Calculated properties

At the r2SCAN meta-GGA level, Sc₂HfIr₃Ge₃ in Amm2, no. 38 shows a per-atom electron population of the occupied Ge(4s) states of 1.3, a centroid of the occupied Ge 4s PDOS (E_F = 0) of -9.86 eV, a per-atom electron population of the occupied Ge(4p) states of 3.1 and a centroid of the occupied Ge 4p PDOS (E_F = 0) of -3.93 eV. According to r2SCAN meta-GGA, Ti₄ZnIn₃ in P4/mmm, no. 123 has a density of electronic states at ε_F of 0.48 per eV per atom.